We ran r2SCAN+U on AsNaNiO4 [R-3] and found that its elastic tensor component C11 is 149 GPa, its elastic tensor component C12 is 54.5 GPa, its elastic tensor component C13 is 42.9 GPa, its elastic tensor component C33 is 136 GPa, its elastic tensor component C44 is 26.9 GPa and its elastic tensor component C14 is 4.7 GPa.

When Mg2NbRh2 [Cmmm] is calculated with DFT-r2SCAN, the real permittivity ε′ at 633 nm is -6.5 and the dielectric loss factor ε″ at 633 nm wavelength is 26.

When Cs2CeI4Br2 [C2/m] is calculated with r2SCAN+rVV10, the electron DOS mass mde is 34 m0, the effective density of states in the conduction band at 300 K is 4.9e+21 cm⁻³, the energy separation to the next conduction band is 0.16 eV, the effective hole mass is 1.1 m0, the hole DOS mass mdh is 2.0 m0 and the effective density of states for holes at T = 300 K is 7e+19 cm⁻³.

We ran DFT-r2SCAN on H4PtTl [C2/c] and found that its volume per atom is 14.1 Å3/atom.

We ran r2SCAN+rVV10 on Br12OsSrY6 [R-3] and found that its Fermi-level DOS projected onto Sr 4d orbitals (per eV per Sr atom) is 0.030, its Fermi-level DOS projected onto Y 4d orbitals (per eV per Y atom) is 0.55, its Fermi-level DOS projected onto Os 5d orbitals (per eV per Os atom) is 0.023 and its Fermi-level DOS projected onto Br 4p orbitals (per eV per Br atom) is 0.022.

When GeNi8Si7 [P-1] is calculated with DFT-r2SCAN, the Bader partial charge averaged over Ni sites is -0.47 e, the Bader partial charge averaged over Ge sites is 0.20 e and the Bader partial charge averaged over Si sites is 0.50 e.

When ScCoCuSi2 [I-4m2] is calculated with DFT-r2SCAN, the EFG tensor eigenvalue Vzz for Si is -0.69 ×10²¹ V/m² and the (Vxx − Vyy)/Vzz at the Si site is 0.14.

When scandium oxybromide (ScOBr) [Pmmn] is calculated with r2SCAN+rVV10, the hole DOS mass mdh is 5.1 m0, the effective density of states for holes at T = 300 K is 2.9e+20 cm⁻³ and the ΔE(VB1–VB2) is 0.00 eV.

We ran DFT-r2SCAN on AgInY2 [Fm-3m] (remark: metallic, and in good metals electrons carry most of the heat) and found that its electronic thermal conductivity LσT at 300 K (Wiedemann–Franz) is 13 W/m·K, its ratio of bulk modulus to shear modulus is 2.06, its longitudinal wave speed cL is 4.14 km/s, its transverse sound velocity is 2.25 km/s, its average sound speed v_avg is 2.51 km/s, its Debye temperature (ΘD) is 254 K and its theoretical minimum κL is 0.56 W/m·K.

We ran DFT-r2SCAN on CuHfZn2 [Cmcm] and found that its unscreened Drude plasma frequency ħω_p is 4.30 eV, its lowest principal unscreened plasma frequency is 3.64 eV, its lowest-energy plasmon is 14.37 eV, its Q_LSP (−ε′/ε″) at 633 nm is 0.05, its solar absorptance at zero transmittance is 41 % and its luminous transmittance of a 10 nm thick film is 22 %.

We ran DFT-r2SCAN on CoCrS3 [P2_1/m] and found that its onset of opposite-spin states below the top of the valence band is 0.31 eV and its energy separation between the spin-up and spin-down conduction band minima is 0.31 eV.

We ran DFT-r2SCAN on CsKSiF6 [P312] and found that its NN Si–F separation is 1.70 Å, its NN K–F separation is 2.60 Å and its NN Cs–F separation is 3.03 Å.

We ran DFT-r2SCAN on Co7Lu2 [R-3m] and found that its Co–Co nearest-neighbor distance is 2.39 Å and its NN Lu–Co separation is 2.84 Å.

We ran r2SCAN+U+rVV10 on Br8MnPb2Sr [P2/m] and found that its calculated energy band gap is 3.41 eV.

We ran DFT-r2SCAN on Ga5HfMn [P4/mmm] and found that its bulk resistivity times mean free path along the axis where the product is largest is 31.2 ×10⁻¹⁶ Ω m².

When BLaPt2 [P6_222] is calculated with DFT-r2SCAN, the electronic density of states at the Fermi level N(EF) is 0.26 per eV per atom.

We ran DFT-r2SCAN on Li3Sn2 [P2_1/m] and found that its Li–Li nearest-neighbor distance is 2.86 Å, its NN Li–Sn separation is 2.89 Å and its Sn–Sn nearest-neighbor distance is 2.96 Å.

We ran DFT-r2SCAN on IrNi2Pd [P4/mmm] and found that its real permittivity ε′ at 633 nm is -25 and its dielectric loss factor ε″ at 633 nm wavelength is 29.

We ran r2SCAN+U on MoO5P [Pnma] and found that its Bader partial charge averaged over Mo sites is 2.73 e, its Bader partial charge averaged over P sites is 3.91 e and its Bader partial charge averaged over O sites is -1.33 e.

We ran r2SCAN+rVV10 on Br2S2Th [C2/m] and found that its conduction-band effective mass at 3° from [101] is 1.6 m0, its electron effective mass me* along the b direction is 4.7 m0 and its conduction-band effective mass at 2° from [10−1] is 6.0 m0.

We ran r2SCAN+rVV10 on C16H20AuN4NaO4S6 [P-1] and found that its mean Bader atomic volume of sulfur is 23.9 Å^3.

When Bi2B8O15 [P-1] is calculated with r2SCAN shifted to the HSE06 gap + SOC, the direct absorption onset at α = 1 μm⁻¹ is 5.35 eV, the calculated absorption onset energy minus bandgap is 0.37 eV, the direct absorption onset at α = 10 μm⁻¹ is 5.50 eV, the direct absorption coefficient at 589 nm is 0.00 per μm and the theoretical maximum power conversion efficiency of a 0.5 μm thick solar cell from direct absorption is 0.0 %.

When TaSe4 [P4/mcc] is calculated with DFT-r2SCAN, the width of the hyperbolic region is 0.32 eV and the average imaginary part of the interband relative permittivity (800–2500 nm) is 5.6.

When Y2CuO4 [Cmce] is calculated with DFT-r2SCAN, the formation enthalpy is -2.97 eV/atom.